* OH/Ti(0001), clean surface, coverage 0.84 per nm², intact: r2SCAN+rVV10 (remark: the slab's magnetism is unchecked; the slab's magnetism is probably much exaggerated; at best metastable, as a reacted form is lower in r2SCAN+rVV10) shortest bond from adsorbate O to surface Ti 2.09 Å, largest change in O-H bond length on adsorption -0.010 Å
* LiTaO3 [R3c], LiNbO3-type structure, in tension along [2-1-10], other stresses relaxed: HSE06 on r2SCAN geometries (remark: the same calculation in r2SCAN missed its lab check) ideal tensile strength (estimated at r2SCAN's peak strain) 11.1 GPa
* amorphous Al₂O₃ surface at a coverage of 7.2 OH per nm², O atom (bonded to C, and to Al of the surface) of intact adsorbed RuCpEt(CO)2, coverage 0.90 per nm²: r2SCAN ΔSCF on r2SCAN+rVV10 geometries (remark: not checked against measurements; one small patch, and a learned potential made the glass; the surface is metastable, as it has a lower form) core-level O 1s binding-energy shift (relative to O bonded to C in gaseous RuCpEt(CO)2) 0.13 eV, initial-state part of the O 1s shift (relative to O bonded to C in gaseous RuCpEt(CO)2) 0.99 eV, final-state (screening) part of the O 1s shift (relative to O bonded to C in gaseous RuCpEt(CO)2) -0.86 eV
* Si(100)-(2×1), with one H on each dimer atom, band of the rock of CH3 bonded to N (mixed with the rock of CH3 bonded to C; the higher in wavenumber of 2 such; 2 modes per cell) at the reacting site after the step Si-H* + Hf(NEtMe)4 → Si-Hf(NEtMe)3* + HNEtMe, 1.2 nm² cell: rev-vdW-DF2 (remark: the product may have lower forms) harmonic wavenumber (intensity-weighted mean) 1205 cm-1
* the gas-phase protolysis NbBr5 + N2H4 → Nb(NH2NH)Br4 + HBr: transition-state theory with Eckart tunneling on ωB97M-V//ωB97X-D3(BJ) (remark: this method missed its lab check on rates; overstated, as the saddle lies below the reactants) log10 of the rate constant in cm³ molecule⁻¹ s⁻¹ (100 °C, high-pressure limit) -10.9, log10 of the rate constant in cm³ molecule⁻¹ s⁻¹ (200 °C, high-pressure limit) -11.9, log10 of the rate constant in cm³ molecule⁻¹ s⁻¹ (300 °C, high-pressure limit) -12.5, log10 of the rate constant in cm³ molecule⁻¹ s⁻¹ (400 °C, high-pressure limit) -12.9
* gaseous FeOBr, name: bromooxoiron: CCSD(T)//ωB97X-D3(BJ) (remark: not checked against measurements; spin-contaminated) adiabatic ionization energy 10.13 eV
* pristine (001) facet of C54-type TiSi₂, C atom (bonded to O, and to 2 Si and Ti of the surface) of intact adsorbed CO, coverage 0.64 per nm²: r2SCAN ΔSCF on r2SCAN+rVV10 geometries (remark: not checked against measurements; the thin slab distorts; the surface is metastable, as it has a lower form) core-level C 1s binding-energy shift (relative to C bonded to O in gaseous CO, after adding the adsorbate-free surface's work function) -8.60 eV, initial-state part of the C 1s shift (relative to C bonded to O in gaseous CO, after adding the adsorbate-free surface's work function) -1.78 eV, final-state (screening) part of the C 1s shift (relative to C bonded to O in gaseous CO, after adding the adsorbate-free surface's work function) -6.82 eV
* bare Ge(100) slab with p(2×2) dimer buckling, etch step F2(g) → 2 F (each on 1 Ge) (F2 breaking its F-F bond), 1.28 nm² cell: HSE06-D3(BJ)//r2SCAN+rVV10 (remark: not checked against measurements) reaction energy (from the separated reactants to the product) -7.34 eV
* monoclinic Ga₂O₃, O monovacancy (VO), charge +2, on the Ga site with 4 O at 1.84 to 1.87 Å and the O site with 4 Ga at 1.87 to 2.08 Å, atom: O with 4 Ga at 1.89 to 2.06 Å, 2.1 Å from the defect: PBEsol ΔSCF on r2SCAN geometries (remark: such values missed their lab check) core-level O 1s binding-energy shift (relative to the same site in the perfect crystal) 1.11 eV, core-level O 1s binding-energy shift (relative to the mean over O's sites in the perfect crystal) 0.89 eV
* O vacancy holding one H in amorphous In-Zn oxide (In:Zn = 2:1), charge -1, with H bonded to In at 1.91 Å, In at 1.93 Å, and 2.67 Å from the nearest O: r2SCAN (remark: a learned potential made the glass; this method's wavenumbers just missed their lab check) highest harmonic wavenumber of H 1274 cm-1, Bader charge of H -0.45 e
* monoclinic (P21/c) HfO2 with Ba on 3.12% of the cation sites and compensating vacancies on 1.56% of the O sites, clamped to the polar phase's (001) plane at 0% biaxial strain, in its own lowest orientation, one quasi-random Hf31BaO63 cell: r2SCAN (remark: not checked against measurements) shortest edge of the pseudocubic cell 5.033 Å, middle edge of the pseudocubic cell 5.269 Å, longest edge of the pseudocubic cell 5.287 Å
* an interstitial O2 molecule in amorphous In-Ga-Zn oxide (In:Ga:Zn = 3:2:1), at a site beside a void where it rests at charge 0 as a triplet O2 molecule, with O bonded to no metal, and O bonded to no metal: DD-PBE0 (remark: a learned potential made the glass; not checked against measurements, and a related check on crystals missed; one site in one model; includes a lasting rearrangement of the glass) effective correlation energy U -0.51 eV
* C + Sr system (two neutral atoms in free space), lowest electronic state found, spin-unrestricted: scalar-relativistic ωB97M-V (remark: unlike r2SCAN's) net number of unpaired spins (1.8 Å apart) 0.00
* clean Cu(111), reaction Ru(tmm)(CO)3 → Ru(tmm)(CO)2* + CO* (Ru(tmm)(CO)3 = tricarbonyl(trimethylenemethane)ruthenium) at a full inhibitor layer of pyridine (bound by pyridine → C5H4N* + ½ H2; 4.7 per nm²), less one molecule per cell,, 1.48 nm² cell, gas at 10 Pa: transition-state theory on r2SCAN+rVV10 (remark: not checked against measurements; an unconfirmed saddle; the inhibitors move aside, over an unknown barrier; with estimated vibrations) Arrhenius activation energy of the reaction from the adsorbed state (250 °C) 1.45 eV, log10 of the prefactor of the reaction from the adsorbed state in s⁻¹ (250 °C) 13.0, log10 of the rate constant of the reaction from the adsorbed state in s⁻¹ (250 °C) -1.0, log10 of the reverse rate constant in s⁻¹ (250 °C) 10.5, log10 of the forward rate per site in s⁻¹, ignoring the reverse reaction (250 °C) -9.7
* bare Mo(110), C atom (in C5MoO5; bonded to O and Mo, and to 3 Mo of the surface; one of 3 alike) of the adsorbed product of the step Mo(CO)6 → Mo(CO)5* + CO*, coverage 0.89 per nm²: PBEsol ΔSCF on r2SCAN+rVV10 geometries (remark: its lab check passed, but had no case like this; the product may have lower forms) core-level C 1s binding energy (from the Fermi level, calibrated to one measured line) 284.83 eV
* dehydrogenation of CH₃OH* to CH₃O* by adsorbed N,N'-dimethylacetamidinate to form the adsorbed amidine on Ru(101̄1), HMe-amd: N,N'-dimethylacetamidine, Me-amd: N,N'-dimethylacetamidinate: RPBE//rev-vdW-DF2 activation barrier from the separately adsorbed reactants 0.57 eV
* amorphous indium gallium zinc oxide with an atomic ratio of In:Ga:Zn = 3:1:1, O atom (bonded to 1 In and 3 Zn at 1.94 to 2.12 Å), defect-free, quenched sample 3: r2SCAN with semicore states (remark: such values missed their lab check; a learned potential made the glass) quadrupole coupling C_Q of ¹⁷O 3.05 MHz
* amorphous InGaZnO4 of low density (5.53 g/cm³), Zn atom (bonded to 4 O; 3.37 Å from the defect) at interstitial H (charge +1; as a hydroxyl; nearest metals Zn at 2.3 Å, Ga at 2.4 Å, Zn at 2.8 Å, Zn at 2.9 Å and Zn at 3.1 Å): r2SCAN (remark: such values missed their lab check; a learned potential made the glass) quadrupole coupling C_Q of ⁶⁷Zn 46.0 MHz, field-gradient asymmetry η 0.22
* transformation of Si(OH)₃(CH₃) plus HF into CH₄ plus SiF(OH)₃ under aqueous conditions, undissociated molecules at 1 mol/L in pure water, no explicit solvent: DLPNO-CCSD(T)/CBS//B3LYP-D4 plus ωB97M-V/SMD solvation (remark: checked against only a few measurements; the continuum hydrates HF too weakly) Gibbs energy of reaction at 25 °C -135.2 kJ/mol
* ZnO, oxygen divacancy (VO–VO), net spin 0 μB at charge +2 and 1 μB at charge +1: HISS (remark: one charge is never the lowest (negative U); such values missed their lab check) relaxation energy (charge +2, from the geometry of charge +1) 1.22 eV, Huang Rhys factor (charge +2, from the geometry of charge +1) 70, effective phonon energy (charge +2, along the +2/+1 configuration coordinate) 15 meV, effective phonon energy (charge +1, along the +2/+1 configuration coordinate) 16 meV, emission width at 0 K (hole capture at charge +1) 0.41 eV
* V substituted at the Ta position in non-crystalline Ru₅₀Ta₅₀, mean over sites: RPBE on r2SCAN geometries (remark: not checked against measurements; a learned potential made the glass; only 2 sites gave a value) substitution energy (against bulk V and bulk Ta) 0.29 eV
* HfO₂ (Pca2₁) doped with Ce at 6.25% of the cation sublattice, (111) film at -1% biaxial strain, one quasi-random Hf30Ce2O64 cell, uniform polarization reversal with oxygen crossing the cation planes, through Pbcm: r2SCAN+rVV10 (remark: this method missed its lab check; real films switch at far lower fields) intrinsic coercive field from the path's steepest slope (forward) 18.9 MV/cm, intrinsic coercive field from the path's steepest slope (backward) 18.5 MV/cm
* gas-phase reaction Rh(acac)3 + NH3 → Rh(NH2)(acac)2 + Hacac, acac: acetylacetonato: transition-state theory on r2SCAN-D4//PBE0-D3(BJ) (remark: not checked against measurements; the saddle lies below the separated products; a lower saddle may have been missed; the barrier from the reactants' complex may be much higher) log10 of the rate per molecule in s⁻¹ under 100 Pa of the co-reactant (200 °C) -9.7, log10 of the rate per molecule in s⁻¹ under 100 Pa of the co-reactant (300 °C) -7.4, log10 of the rate per molecule in s⁻¹ under 100 Pa of the co-reactant (400 °C) -5.8
* α-cristobalite SiO2(101) with 4.9 single silanols per nm², C atom (bonded to 3 H and Al; C-Al 1.99 Å; one of 2 alike) of intact adsorbed AlMe3, coverage 0.61 per nm²: PBEsol ΔSCF on r2SCAN+rVV10 geometries (remark: its lab check passed, but had no case like this) core-level C 1s binding energy (from the vacuum level of the adsorbate-free surface, calibrated to one measured line) 288.60 eV
* the aqueous cleavage of the In-P bond of In(OH)2(H2O)-PH2 (a cluster model of InP) by H2SO4, 3 further explicit waters, etchant at 1 mol/L, its parts already together, an alternative to the lowest path found, a path on which the metal first binds the new group: PBE0-D3(BJ)/SMD//B3LYP-D4 (remark: this method missed its lab check; the metal has fewer neighbors than in many solids, so may react far more easily than its film; the metal may hold too few waters; ωB97M-V's barriers on metals are below measured ones) Gibbs energy barrier at 25 °C (largest rise from the reactants or any minimum reached first) 79.9 kJ/mol
* amorphous indium gallium zinc oxide with an atomic ratio of In:Ga:Zn = 5:1:6, O atom (bonded to 1 In, 1 Ga and 2 Zn; 3.18 Å from the defect) at interstitial H (charge -1; as H on metal; nearest metals Zn at 1.7 Å, Zn at 1.7 Å, Zn at 1.8 Å, In at 2.9 Å and Zn at 3.3 Å): r2SCAN (remark: not checked against measurements; a learned potential made the glass; usually not the lowest form at this charge; includes a lasting rearrangement of the glass; without the cell's charged background, about 0.2 eV higher per unit of positive charge; with the core hole its sign may differ) initial-state O 1s binding-energy shift (relative to its element's mean in the defect-free film) 0.02 eV, initial-state O 1s binding-energy shift (relative to the same atom without the defect) -0.02 eV
* (010)-oriented 180° domain boundary in polar orthorhombic Hf₀.₇₅Zr₀.₂₅O₂, space group Pca2_1, with the tetragonal pattern reversed and the polar layers in register, which is locally Pbca, cations ordered with one Zr in each 12-atom cell: r2SCAN+rVV10 mean bond length of Zr (inside a domain) 2.159 Å, mean bond length of Hf (inside a domain) 2.144 Å, mean bond length of Zr (at the wall) 2.157 Å, mean bond length of Hf (at the wall) 2.142 Å, mean bond length of Hf (at the moving wall's transition state) 2.131 Å, mean bond length of Zr (at the moving wall's transition state) 2.154 Å
* Si0.5Ge0.5(100), with OH on each dimer's Si and H on its Ge, on alternate sides of the row, etch step (*Ge)(*GeH)(*Si)Si(OH) + HF(g) + HF(g) → (*GeH)(*Si)SiF(OH) + *GeH + HF(g) (HF breaking the Si-Ge back bond, with a second HF as the proton's relay), at the Si that starts bonded to O at 1.66, Si at 2.36, Ge at 2.39 and Ge at 2.47 Å, whose 2.39 Å bond breaks, 1.22 nm² cell: HSE06-D3(BJ)//r2SCAN+rVV10 with a ωB97M-V cluster correction (remark: r2SCAN+rVV10 missed its lab check on barriers; one random arrangement of the alloy) activation barrier (from the adsorbed state) 1.96 eV, transition-state energy (relative to the separated reactants) 0.64 eV, reverse barrier (from the adsorbed products) 1.76 eV
* TiN(111) surface [Fm3̄m, no. 225], 17.1 Å slab, with a stepped cut in a cell of 5.98 × 5.98 Å at 60°: r2SCAN (remark: r2SCAN probably overstates the clean faces' magnetism) work function (the lower of its 2 distinct values) 1.99 eV, work function (the higher of its 2 distinct values) 4.51 eV
* dissociation of Al(Me-amd)Cl₂* to Al(Me-amd)Cl* and Cl* on Al/Sc-terminated Al₃Sc(111), Me-amd: N,N'-dimethylacetamidinate: RPBE//rev-vdW-DF2 (remark: a pose with a barely broken bond is lower; an earlier saddle may be higher; the top lies below the separated reactants or products) activation barrier from the adsorbed reactant -0.06 eV
* AlN, substitutional Se impurity at the N site (SeN), charge +1, no free-carrier scattering, 1e20 defects/cm³, averaged over directions: PBEsol (partly with r2SCAN force constants) + T-matrix and Boltzmann transport (remark: the same calculation in r2SCAN missed its lab check on dopants that give free carriers; the defect's scattering is probably a little low) lattice thermal conductivity at 300 K (free paths limited by boundaries to 20 nm) 26.2 W/(m K), lattice thermal conductivity at 300 K (free paths limited by boundaries to 100 nm) 50.7 W/(m K), lattice thermal conductivity at 300 K (free paths limited by boundaries to 1000 nm) 77.4 W/(m K)
* lutetium-doped zinc blende Ga₀.₇₅Sc₀.₂₅N, 8.33 at.% on the cation sublattice, stress-free, one quasi-random Ga32Sc12Lu4N48 cell: PBEsol (remark: not checked against measurements) energy relative to the wurtzite phase 61.8 meV per formula unit